TlPbTeCl in R3m; DFT (PBEsol); stiffness matrix element C13 22.89 GPa; stiffness matrix element C33 40.13 GPa; stiffness matrix element C44 12.73 GPa; Poisson's ratio from the Hill-averaged bulk and shear moduli 0.340; longitudinal sound velocity v_l (polycrystalline) 2.434 km/s; transverse acoustic velocity v_T in polycrystalline form 1.200 km/s
AlPt₂Y in R3̄m, no. 166; DFT (PBEsol); stiffness matrix element C13 85.00 GPa; stiffness matrix element C33 123.1 GPa; stiffness matrix element C44 41.25 GPa; Drude plasma energy ħω_p averaged over directions 5.987 eV; ab-plane unscreened plasma frequency 6.588 eV; ħω_p,c 4.552 eV
RbCsSc2Te4 in P-6m2; DFT (PBEsol); stiffness matrix element C13 20.39 GPa; stiffness matrix element C33 61.89 GPa; stiffness matrix element C44 21.14 GPa; Poisson's ratio from the Hill-averaged bulk and shear moduli 0.257; longitudinal sound velocity v_l (polycrystalline) 3.359 km/s; transverse acoustic velocity v_T in polycrystalline form 1.922 km/s
Ag₂Hf in P6/mmm, no. 191; HISS; stiffness matrix element C13 59.70 GPa; stiffness matrix element C33 182.1 GPa; stiffness matrix element C44 28.63 GPa; Poisson's ratio from the Hill-averaged bulk and shear moduli 0.325; longitudinal sound velocity v_l (polycrystalline) 3.817 km/s; transverse acoustic velocity v_T in polycrystalline form 1.945 km/s
CoPd₈ in I4/mmm, no. 139; DFT (PBEsol); stiffness matrix element C13 176.3 GPa; stiffness matrix element C33 257.8 GPa; stiffness matrix element C44 103.2 GPa; maximum site-projected spin moment 2.227 μ_B; Poisson's ratio from the Hill-averaged bulk and shear moduli 0.345; longitudinal sound velocity v_l (polycrystalline) 5.028 km/s
Ag₂AuIn in P4/mmm, no. 123; hybrid DFT (HSE06); stiffness matrix element C13 81.04 GPa; stiffness matrix element C33 110.5 GPa; stiffness matrix element C44 32.18 GPa; Poisson's ratio from the Hill-averaged bulk and shear moduli 0.410
InRh₂Zn in P4/mmm, no. 123; DFT (PBEsol); stiffness matrix element C13 150.2 GPa; stiffness matrix element C33 272.4 GPa; stiffness matrix element C44 103.2 GPa; Poisson's ratio from the Hill-averaged bulk and shear moduli 0.309; longitudinal sound velocity v_l (polycrystalline) 5.214 km/s; transverse acoustic velocity v_T in polycrystalline form 2.741 km/s
Y2CuSn in P4/mmm; DFT (PBEsol); stiffness matrix element C13 66.15 GPa; stiffness matrix element C33 91.92 GPa; stiffness matrix element C44 44.43 GPa; Drude plasma energy ħω_p averaged over directions 3.486 eV; ab-plane unscreened plasma frequency 3.623 eV; ħω_p,c 3.194 eV
AlAu₂Cu in P4/mmm, no. 123; DFT (PBEsol); stiffness matrix element C13 154.0 GPa; stiffness matrix element C33 165.3 GPa; stiffness matrix element C44 71.68 GPa; Poisson's ratio from the Hill-averaged bulk and shear moduli 0.411; longitudinal sound velocity v_l (polycrystalline) 3.834 km/s; transverse acoustic velocity v_T in polycrystalline form 1.489 km/s
AgCuAl in I4mm; DFT (PBEsol); stiffness matrix element C13 109.9 GPa; stiffness matrix element C33 172.9 GPa; stiffness matrix element C44 81.83 GPa; Poisson's ratio from the Hill-averaged bulk and shear moduli 0.387
Ag₂CuSr in R3m, no. 160; DFT (PBEsol); stiffness matrix element C13 26.79 GPa; stiffness matrix element C33 60.08 GPa; stiffness matrix element C44 16.27 GPa; Drude plasma energy ħω_p averaged over directions 5.440 eV; ab-plane unscreened plasma frequency 5.986 eV; ħω_p,c 4.139 eV
anti-CdI2-type OTi₂; DFT (PBEsol); stiffness matrix element C13 128.7 GPa; stiffness matrix element C33 366.9 GPa; stiffness matrix element C44 111.5 GPa; Poisson's ratio from the Hill-averaged bulk and shear moduli 0.261; longitudinal sound velocity v_l (polycrystalline) 8.165 km/s; transverse acoustic velocity v_T in polycrystalline form 4.644 km/s